DFT results

## stannite-type CdCu2SnTe4, [001] axis strained uniaxially by +1.6%
r2SCAN results
mean transverse strain: -0.592 %

## CdGaZr4 (I422), [110] axis strained uniaxially by -2%
r2SCAN results
mean transverse strain: 0.794 %

## ZrTa2Rh9 (P-3m1), +1% uniaxial strain along [11-20]
r2SCAN results
mean transverse strain: -0.247 %

## SrPtGe3 (I4mm), +3.6% uniaxial strain along [001]
r2SCAN results
mean transverse strain: -1.232 %

## N2ScZr (P4/mmm), [110] axis strained uniaxially by -1.5%
r2SCAN results
mean transverse strain: 0.276 %

## OTi6 (P-31m), [0001] axis strained uniaxially by +1.2%
r2SCAN results
mean transverse strain: -0.262 %

## HgSe2Te2Zn3 (P3m1), [11-20] axis strained uniaxially by +3%
r2SCAN results
mean transverse strain: -0.898 %

## wurtzite boron phosphide, [0001] axis strained uniaxially by -0.8%
r2SCAN results
mean transverse strain: 0.032 %

## BeSeTeZn (R3m), [1-100] axis strained uniaxially by +3%
r2SCAN results
mean transverse strain: -0.694 %

## AuGeLu (P63mc), [1-100] axis strained uniaxially by +2%
PBEsol results
mean transverse strain: -0.703 %

## Cu2InRh (P4/mmm), [001] axis strained uniaxially by -1.2%
r2SCAN results
mean transverse strain: 0.399 %

## GeSn (P63mc), [0001] axis strained uniaxially by +1%
r2SCAN results
mean transverse strain: -0.155 %

## MgTe2Zn (P-4m2), [001] axis strained uniaxially by +1.2%
r2SCAN results
mean transverse strain: -0.438 %

## anti-ThCr2Si2-type BiGd2O2, [001] axis strained uniaxially by -0.5%
PBEsol results
mean transverse strain: 0.089 %

## wurtzite AlAs (P63mc), +1.2% uniaxial strain along [0001]
r2SCAN results
mean transverse strain: -0.209 %

## 3R-molybdenum disulfide, [0001] axis strained uniaxially by +2%
r2SCAN+D3(BJ) results
mean transverse strain: -0.078 %

## CdMgO3Zn (P3m1), [1-100] axis strained uniaxially by -0.75%
r2SCAN results
mean transverse strain: 0.269 %

## CoGaNi2 (P4/mmm), [001] axis strained uniaxially by -1%
r2SCAN results
mean transverse strain: 0.405 %

## tellurium trioxide (R-3c), [0001] axis strained uniaxially by +2%
r2SCAN results
mean transverse strain: -0.850 %

## tetragonal silver indium selenide, [110] axis strained uniaxially by -1.5%
HSE06 results
mean transverse strain: 0.521 %

## Ga3AlP2Sb2 (P3m1), -1% uniaxial strain along [11-20]
r2SCAN results
mean transverse strain: 0.215 %

## Ni2In3 (P-3m1), +1.6% uniaxial strain along [11-20]
r2SCAN results
mean transverse strain: -0.450 %

## magnesium sulfate (I-4), [001] axis strained uniaxially by +0.5%
HSE06 results
mean transverse strain: -0.227 %

## Al2GaN4Sc (P3m1), [0001] axis strained uniaxially by -0.5%
r2SCAN results
mean transverse strain: 0.130 %

## ω-titanium, [0001] axis strained uniaxially by -0.75%
r2SCAN results
mean transverse strain: 0.133 %

## SrCaPt3Zn (R3m), +1.5% uniaxial strain along [1-100]
r2SCAN results
mean transverse strain: -0.393 %

## GdKTe2 (R-3m), [0001] axis strained uniaxially by -0.8%
PBEsol results
mean transverse strain: 0.215 %

## GeSi11C2 (R3m), -2.4% uniaxial strain along [0001]
r2SCAN results
mean transverse strain: 0.533 %

## In2N4ScY (R-3m), [0001] axis strained uniaxially by +1.6%
PBEsol results
mean transverse strain: -0.322 %

## Sb2Se2Te (R-3m), -3% uniaxial strain along [11-20]
r2SCAN+D3(BJ) results
mean transverse strain: 1.011 %

## AuC2Rb (P4/mmm), [001] axis strained uniaxially by -1.5%
r2SCAN results
mean transverse strain: 0.019 %

## As2BiSb (R3m), [1-100] axis strained uniaxially by -0.5%
r2SCAN+D3(BJ) results
mean transverse strain: 0.173 %